formula & symmetry & system & theory & result \\
\hline
Mg2Co2Ge & P4/mbm & point defect In(Ge), 25% In doping & BEEF-vdW & DOS within ~0.4 eV of EF 0.643 states/eV per atom; spin polarization ratio near the Fermi energy 0.18 %; total magnetic moment per cell 1.345 μ_B; largest single-site spin moment (m_max) 0.178 μ_B \\
W3VS4Se4 & P3m1 & neutral point defect Va(S) (site 2 of 4), 36-atom simulation cell & rVV10 & DOS within ~0.4 eV of EF 0.186 states/eV per atom; spin polarization ratio near the Fermi energy -6.56 %; total magnetic moment per cell 0.978 μ_B; largest single-site spin moment (m_max) 0.280 μ_B \\
ordered BaMg1.5Zn0.5 & R-3m & neutral point defect v(Ba), 24-atom simulation cell & DFT (r2SCAN) & DOS within ~0.4 eV of EF 0.797 states/eV per atom \\
Au2Ag7Ga2 & C2/m & - & OFR2 & DOS within ~0.4 eV of EF 0.267 states/eV per atom \\
NbW6Mo & Cmmm & point defect Hf(W) (site 2 of 3), on 1 of 24 sublattice sites & hybrid DFT (HSE06) & DOS within ~0.4 eV of EF 0.334 states/eV per atom \\
Pt2Ti2SiGe & P4mm & - & MVS & DOS within ~0.4 eV of EF 0.449 states/eV per atom \\
PdNiGe & P4/nmm & - & DFT (PBEsol) & DOS within ~0.4 eV of EF 0.224 states/eV per atom \\
ordered PdNiGe0.5Si0.5 & P4mm & neutral point defect v(Pd) (next to 4 Ge, 4 Ni, 4 Pd and 1 Si), 24-atom simulation cell & DFT (r2SCAN) & DOS within ~0.4 eV of EF 0.248 states/eV per atom \\
ZrTaMo2S8 & P-6m2 & neutral point defect v(Mo), 36-atom simulation cell & r²SCAN+rVV10 & DOS within ~0.4 eV of EF 0.306 states/eV per atom \\
SrY3In4 & P4/mmm & neutral point defect Y(In), 32-atom simulation cell & DFT (r2SCAN) & DOS within ~0.4 eV of EF 0.688 states/eV per atom \\
CrPt5As & P4/mmm & - & DFT (r2SCAN) & DOS within ~0.4 eV of EF 0.700 states/eV per atom; spin polarization ratio near the Fermi energy 62.79 %; largest single-site spin moment (m_max) 3.392 μ_B \\
AgAl5 & P4/mmm & - & TPSS & DOS within ~0.4 eV of EF 0.372 states/eV per atom \\